First-principles data

With DFT-PBEsol, we obtain for PtAgCuAl3 (Pmm2) a formation energy of -0.32 eV per atom.
Calculations on orthorhombic CdSc<sub>2</sub> (No. 63) with DFT-PBEsol yield an elastic Debye temperature of 292.9 K.
Calculations on rhombohedral RhRbCs<sub>2</sub>F<sub>6</sub> (No. 148) with vdW-DF yield a volume of 20.8 Å³ per atom.
With DFT-PBEsol, we obtain for monoclinic Cu<sub>2</sub>MgSiSeTe<sub>3</sub> (No. 8) a formation energy of -0.29 eV per atom.